| Formula | Case | Functional | Remark | Result |
|---|---|---|---|---|
| amorphous InGaZnO4 | O atom (bonded to 1 Ga and 2 Zn; to 1 Ga and 3 Zn without the defect; 2.64 Å from the defect) at an O vacancy holding one H (charge +1; as H on metal; the missing O was bonded to 1 In, 1 Ga and 1 Zn; nearest metals Ga at 1.8 Å, Zn at 2.1 Å, In at 2.4 Å, Zn at 3.0 Å and Ga at 3.5 Å) | LAK on r²SCAN geometries | such values missed their lab check; a learned potential made the glass; includes a lasting rearrangement of the glass | quadrupole coupling C_Q of ¹⁷O 3.50 MHz |
| gaseous GeMe(OH) | name: hydroxo(methyl)germanium | ωB97M-V//ωB97X-D3(BJ) | - | Ge 4p share of the extra electron's orbital in the relaxed anion 87 %; O 2p share of the extra electron's orbital in the relaxed anion 7 %; root-mean-square radius of the extra electron's orbital in the relaxed anion 2.2 Å |
| gaseous Co(CO)2(NO)(NCMe) | name: (acetonitrile)dicarbonyl(nitrosyl)cobalt | ωB97X-D3(BJ) | - | zero-point energy 1.919 eV |
| rutile TiO$_2$ with 1 Ti replaced by Pb and 2 O by F in a supercell of 8 formula units | minimum-energy arrangement among those tried, cell and ions relaxed to zero stress, Imm2 | r²SCAN+rVV10 | not checked against measurements | share of O in the valence band edge 0.52; share of Pb in the valence band edge 0.31; share of Ti in the valence band edge 0.16; share of Ti in the conduction band edge 0.94; share of O in the conduction band edge 0.05 |
| initially bare TiN(100), after adsorbing 5.6 F per nm² | reaction 1/2 F2(g) → F(surface), 0.71 nm² cell | rev-vdW-DF2//r²SCAN+rVV10 | not checked against measurements | mean reaction energy (from zero up to this coverage) -4.21 eV; mean reaction energy (from 2.8 per nm² up to this coverage) -4.13 eV |
| amorphous In-Ga-Zn-O (In:Ga:Zn = 3:1:2) | In atom (neighbours O at 2.05, 2.13 and 2.18 Å; nearest metal Zn at 2.91 Å; 1.82 Å from the defect) with the most spin in its sphere at an O vacancy (charge +1; the missing O was bonded to 1 In, 2 Ga and 1 Zn; nearest metals In at 1.8 Å, Ga at 2.1 Å, Zn at 2.1 Å, Ga at 2.2 Å and In at 3.8 Å) | r2SCAN meta-GGA | a learned potential made the glass; it may ionize in a larger cell; this form is never the stable one in HSE06 | net s spin on the atom (in its PAW sphere) 0.164 electrons; net p spin on the atom (in its PAW sphere) 0.084 electrons; net d spin on the atom (in its PAW sphere) -0.006 electrons |
| Rh single atom on free-standing 1L 1H-MoS$_2$ with an opposite-face S divacancy at minimum separation, at 2% biaxial tensile strain | - | r²SCAN+rVV10 | this method missed its lab check | binding energy (at its deepest site, against the free atom, positive if bound) 4.81 eV; energy relative to the free atom (at the transition state for passing through) -3.38 eV; energy relative to bulk Rh (at its deepest site) 0.97 eV; energy relative to bulk Rh (at the transition state for passing through) 2.41 eV; energy relative to an adatom on the pristine sheet (at its deepest site) -1.72 eV; energy relative to an adatom on the pristine sheet (at the transition state for passing through) -0.29 eV |
| N on O's site in amorphous In-Ga-Zn oxide (In:Ga:Zn = 1:1:2) | charge -1, as a nitride ion, with N bonded to Ga at 1.91 Å, Zn at 1.95 Å, Zn at 1.98 Å, In at 2.08 Å | r2SCAN meta-GGA | a learned potential made the glass | highest harmonic wavenumber of the defect's atoms, with the host held 661 cm-1; Bader charge of that N -1.54 e |
| H_O in a-InZnO (In:Zn = 1:3) | averaged across sites | HISS | a learned potential made the glass; not checked against measurements | reaction energy per H of filling the vacancy from H2 gas (negative if favourable) (charge 0 when empty and +1 when filled, Fermi level at the conduction band minimum) -0.50 eV; reaction energy per H of filling the vacancy from H2 gas (negative if favourable) (charge +2 when empty and +1 when filled, Fermi level at the conduction band minimum) -0.78 eV |
| gas-phase negative ion formation via e⁻ + WO$_2$F$_2$ → WO$_2$F⁻ + F | - | r²SCAN-D4//ωB97X-D3(BJ) | not checked against measurements | thermochemical threshold energy at 0 K 3.87 eV |
| Ir(111) + 3.9 F/nm² (adsorbed on the bare surface) | cell area 0.76 nm² | r²SCAN+rVV10 | this method missed its lab check on level shifts | work function 6.82 eV; change in work function from the unmodified surface 1.17 eV |
| Si$_3$N$_4$/Al$_{0.25}$Ga$_{0.75}$N (polar faces) | Si atom (bonded to 3 N at 1.71 to 1.74 Å and 1 Si at 2.41 Å; 2.0 Å from the defect's centre; 0.7 Å into the amorphous Si3N4 from the interface at the N face (000-1) of Al0.25Ga0.75N) at an N vacancy (charge -1; 1.4 Å into the amorphous Si3N4 from the interface at the N face (000-1) of Al0.25Ga0.75N) in a stack | HSE06 ΔSCF | atoms' shifts narrowly missed their lab check; one small model of the interface; the frozen core made Si's shifts 12% too large in test molecules | core-level Si 2p binding-energy shift (relative to the mean line inside the amorphous Si3N4 without the defect) -1.37 eV |